Computed values

| Crystal | Symmetry | Case | Theory | Remark | Result |
|---|---|---|---|---|---|
| C2 Ge3 Si3 Sn2 | I$\bar{4}$m2 | - | PBEsol | - | DOS within ~0.4 eV of E$_{F}$ 0.155 states/eV per atom |
| Ti3C2Si | P63/mmc | Mo substituting for Si, 1 in 8 | HSE06 | - | DOS within ~0.4 eV of E$_{F}$ 0.284 states/eV per atom |
| Ce2 Fe12 P7 | P$\bar{6}$ | - | PBEsol | - | DOS within ~0.4 eV of E$_{F}$ 0.938 states/eV per atom |
| Al3 Au2 Sc3 Zn1 | Cm | - | HISS+SOC | - | DOS within ~0.4 eV of E$_{F}$ 0.357 states/eV per atom |
| Hf3 Se4 Te4 Zr1 | P3m1 | antimony-on-tellurium substitution ($\mathrm{Sb_{Te}}$) (site 2 of 4), substitution level 1/12 | rev-vdW-DF2 | - | DOS within ~0.4 eV of E$_{F}$ 0.297 states/eV per atom |
| Au3Ag7 | P-1 | Pt substituting for Au (next to 10 Ag and 2 Au), 1 in 9 | PBEsol | doubtful | DOS within ~0.4 eV of E$_{F}$ 0.245 states/eV per atom |
| Ba3 Cu2 Pt7 | R$\bar{3}$m | neutral platinum-on-copper antisite defect ($\mathrm{Pt_{Cu}}$), calculated in a cell of 36 atoms | HSE12s | - | DOS within ~0.4 eV of E$_{F}$ 0.313 states/eV per atom |
| Ti2Co3Sn2 | R3m | Al substituting for Co (site 2 of 3), 1 in 12 | PBEsol | - | DOS within ~0.4 eV of E$_{F}$ 0.543 states/eV per atom; spin polarization ratio near the Fermi energy 16.47 %; total magnetic moment per cell 7.035 μ_B; largest on-site spin moment 1.066 μ_B |
| B3 Ru2 | P6$_{3}$/mmc | gallium-on-boron substitution ($\mathrm{Ga_{B}}$) (3-fold site), 4.17% Ga-doped | HSE06 | - | DOS within ~0.4 eV of E$_{F}$ 0.157 states/eV per atom |
| Nb8V2Mo | C2/m | - | r2SCAN+D3(BJ) | - | DOS within ~0.4 eV of E$_{F}$ 1.225 states/eV per atom |
| Al1 Ir1 Mo4 Nb2 | Pm | - | LDA | - | DOS within ~0.4 eV of E$_{F}$ 0.992 states/eV per atom |
| Ag1 Ca2 | Pnma | neutral interstitial calcium ($\mathrm{Ca_{i}}$), calculated in a cell of 24 atoms | optPBE-vdW | - | DOS within ~0.4 eV of E$_{F}$ 0.855 states/eV per atom |
| CaYPd6 | P4/mmm | neutral Ca vacancy, 32-atom cell | r2SCAN | - | DOS within ~0.4 eV of E$_{F}$ 0.713 states/eV per atom |
| Ni1 Pt6 W1 | P4/mmm | - | PBEsol | - | DOS within ~0.4 eV of E$_{F}$ 1.057 states/eV per atom |
| Ni1 Si2 Sr1 | R$\bar{3}$m | indium-on-silicon substitution ($\mathrm{In_{Si}}$), substitution level 1/16 | r2SCAN+SOC | - | DOS within ~0.4 eV of E$_{F}$ 0.374 states/eV per atom |
| Fe2 Si1 | P$\bar{3}$m1 | - | LDA | - | DOS within ~0.4 eV of E$_{F}$ 0.839 states/eV per atom; spin polarization ratio near the Fermi energy 3.55 %; largest on-site spin moment 2.424 μ_B |
| In3 Ir2 Mg3 Pt1 | P$\bar{6}$2m | neutral platinum-on-iridium antisite defect ($\mathrm{Pt_{Ir}}$), calculated in a cell of 27 atoms | r2SCAN+SOC | - | DOS within ~0.4 eV of E$_{F}$ 0.401 states/eV per atom |
| Ca1 Ir1 O4 | P2$_{1}$/c | - | r2SCAN | - | DOS within ~0.4 eV of E$_{F}$ 0.451 states/eV per atom; spin polarization ratio near the Fermi energy 45.10 %; largest on-site spin moment 0.415 μ_B |
| Ir1 Sn1 | P$\bar{3}$m1 | cadmium-on-iridium substitution ($\mathrm{Cd_{Ir}}$), substitution level 1/18 | MS-PBEl | - | DOS within ~0.4 eV of E$_{F}$ 0.398 states/eV per atom |
| Au1 Mg7 | Fm$\bar{3}$m | cadmium-on-magnesium substitution ($\mathrm{Cd_{Mg}}$) (next to 12 Mg), substitution level 1/56 | rMS-RPBEl | doubtful | DOS within ~0.4 eV of E$_{F}$ 0.479 states/eV per atom |
| Si2 Ti1 | C2/c | niobium-on-titanium substitution ($\mathrm{Nb_{Ti}}$), substitution level 1/10 | r2SCAN | - | DOS within ~0.4 eV of E$_{F}$ 0.285 states/eV per atom |
| CuInCrS4 | Imma | Ag substituting for Cu, 1 in 4 | HSE06 | - | DOS within ~0.4 eV of E$_{F}$ 0.237 states/eV per atom; spin polarization ratio near the Fermi energy 49.17 %; total magnetic moment per cell 8.005 μ_B; largest on-site spin moment 2.949 μ_B |
| ZrIrRhIn | I-4m2 | neutral Rh vacancy, 32-atom cell | PBEsol | - | DOS within ~0.4 eV of E$_{F}$ 0.374 states/eV per atom |
| Al1 Au2 Ti1 | Fm$\bar{3}$m | copper-on-gold substitution ($\mathrm{Cu_{Au}}$), substitution level 1/16 | HSE06 | - | DOS within ~0.4 eV of E$_{F}$ 0.343 states/eV per atom |